LaYAuZn [P4mm], (110) surface, 7.7 Å film; r²SCAN; work function φ 3.23 eV
(11-20) rhombohedral GaZnAu4Sc2 surface [R-3m], 6.9 Å film; PBEsol; work function φ 4.16 eV
SnGe2Se2Te [Cmc21], (010) surface, 9.1 Å film; PBEsol; EA 3.85 eV
monoclinic AlCrSe3 [P2_1/m]; rVV10; effective mass of electrons 1.43 m0
Co5Pt4Ni4 [I4/m]; PET-OMat-S (machine-learned potential); elastic constant C44 126.1 GPa; Hill-averaged Poisson ratio 0.241; isotropic aggregate V_P 4.476 km s⁻¹; polycrystalline shear wave velocity 2.614 km s⁻¹; Debye temperature Θ_D from the average sound velocity 372.6 K
orthorhombic Ti4C3O [Cmmm]; r²SCAN; density of states within about 0.4 eV of the Fermi energy 0.311 states/eV per atom
ZnAs2 [P21/c], (001) surface, 3.9 Å film; r²SCAN; valence band maximum below the vacuum level 5.38 eV
(10-10) alpha-UO3 surface [P-3m1], 9.8 Å film; r2SCAN+D3(BJ); surface formation energy 0.90 J m-2
(11-20) rhombohedral ordered ZnS0.5Te0.5 surface [R3m], 8.1 Å film; WC; calculated band gap 1.99 eV [observed: bulk ZnS0.5Te0.5 (alloy): band gap = 2.36 eV]
CuSrBaGe, (11-20)-cut slab, about 9 Å thick (on the ordered crystal's own axes), with La for the outermost Ba; PBEsol; mean nearest-neighbour (NN) spacing 2.736 Å; thickness excluding van der Waals radii 6.466 Å; minimum distance d_min from a substitution site to any atom in the rest of the slab 2.900 Å
tetragonal HfLa4As5 [I4]; PBEsol; ΔH_f -1.39 eV atom⁻¹
Cr2Al [P-3m1]; r²SCAN; ΔH_f 0.04 eV atom⁻¹ [observed: Cr2Al (C11, I4/mmm): formation enthalpy = -32.7 kJ/mol]
LaCaAu2Ga2 [C2/m]; PBEsol (remark: doubtful: the k-mesh, or the interpolation on it, may be too coarse); unit-cell parameter a 7.903 Å; b 4.554 Å
M-type GdTaO4 [C2/c], Pb substituting for Ta, 1 in 4; PBEsol; cell spin magnetic moment 27 Bohr magnetons; maximum local spin moment 6.849 Bohr magnetons
Ag4Cu2AsPSe8 [C2]; r²SCAN; theoretical density 5.650 g/cm³; mean nearest-neighbour (NN) spacing 2.403 Å; unit-cell parameter a 8.420 Å; b 10.74 Å; cell length c 8.429 Å; β (conventional cell) 90.11 °
tetragonal InFe2Zr2 [P4/mbm], tantalum replacing zirconium, 1 in 12; MS-PBEl; density of states within about 0.4 eV of the Fermi energy 0.727 states/eV per atom; electron spin polarization in an energy window around E_F -5.14 %; cell spin magnetic moment 19.31 Bohr magnetons; maximum local spin moment 2.108 Bohr magnetons